| Formula | Case | Method | Result |
|---|---|---|---|
| gaseous MgH(NH2) | name: amidohydridomagnesium | ωB97X-D3(BJ) | center–ligand internuclear distance R(Mg–H) 1.697 Å; d(Mg–N) 1.892 Å; hydrogen–magnesium–nitrogen angle 180 ° |
| gaseous MgH(vinyl)⁻ | doublet, anion of: hydrido(vinyl)magnesium | ωB97X-D3(BJ) | center–ligand internuclear distance R(Mg–H) 1.784 Å; center–ligand internuclear distance R(Mg–C) 2.146 Å; carbon–magnesium–hydrogen angle 120 ° |